Crystal, Symmetry, System, Theory, Result
orthorhombic La2Pd3ZnGe4, No. 21, "Cu-on-Ge substitution (site 2 of 3), substituted fraction x = 1/12", SOGGA11, density of states within about 0.4 eV of the Fermi level 0.424 states/eV per atom
tetragonal Ca2Rh3NiGa4, No. 115, "neutral Rh on the Ga site (site 3 of 3), 30 atoms per supercell", HSE06 hybrid DFT, density of states within about 0.4 eV of the Fermi level 0.360 states/eV per atom
monoclinic La3Zn8In3, No. 12, "neutral La on the In site (8-fold site), 28 atoms per supercell", optPBE-vdW, density of states within about 0.4 eV of the Fermi level 0.584 states/eV per atom
trigonal ordered Sn0.125Ge0.625Si0.25, No. 156, -, rMS-RPBEl, density of states within about 0.4 eV of the Fermi level 0.109 states/eV per atom
V2MoAl, P42/mmc, "W substituting for Mo, 25% W", r2SCAN meta-GGA, density of states within about 0.4 eV of the Fermi level 1.089 states/eV per atom
rhombohedral Hf3Zr3TaN8, No. 166, -, HSE12s, density of states within about 0.4 eV of the Fermi level 0.237 states/eV per atom
NbW2MoB4, Amm2, "Ga substituting for B (site 1 of 3), 1 in 12", rMGGAC, density of states within about 0.4 eV of the Fermi level 0.378 states/eV per atom
tetragonal HfRh2Co, No. 123, "neutral Rh on the Hf site, 32 atoms per supercell", rMS-RPBEl, density of states within about 0.4 eV of the Fermi level 0.837 states/eV per atom; spin polarisation near the Fermi level -23.24 %; net spin moment of the cell 20.64 μB; largest spin moment on one atom 2.064 μB
V3Ta2NbC6, P4mm, "neutral Ta vacancy (site 2 of 2), 48-atom cell", HSE06 hybrid DFT, density of states within about 0.4 eV of the Fermi level 0.348 states/eV per atom
tetragonal Mg2YPd5, No. 139, -, GAM, density of states within about 0.4 eV of the Fermi level 0.356 states/eV per atom
tetragonal MgIn5Se8, No. 119, "neutral In monovacancy (4-fold site), 28 atoms per supercell", HISS, density of states within about 0.4 eV of the Fermi level 0.445 states/eV per atom
monoclinic BaZnBiSb, No. 12, "neutral interstitial C, 32 atoms per supercell", HSE03, density of states within about 0.4 eV of the Fermi level 0.189 states/eV per atom